Simulation summary

According to r2SCAN+rVV10, Pd_Se point defect in suspended monolayer 2H-MoSe₂ (remark: such values missed their lab check) has a transition level above valence band (0/-1) of 1.61 eV, a transition level below conduction band (0/-1) of -0.04 eV and a transition level relative to the vacuum level (0/-1) of -3.97 eV.